compound & system & theory & remark & E$_{form}$(q = +1) [eV] & E$_{form}$(q = 0) [eV] & E$_{form}$(q = -1) [eV] \\
\hline
interstitial H close to the interfaces between SiO$_{2}$ and both polar basal faces of 4H-SiC (model 3) & 4.7 Å into the 4H-SiC from interface 2, the C face, (000-1), of 4H-SiC against SiO2, bonded to 1 C at charge +1, bonded to 3 Si at charge -1, Fermi level at the VBM of 4H-SiC, against H2 molecules & HISS & one site in one model; not checked against measurements & 0.41 & 3.17 & 4.76 \\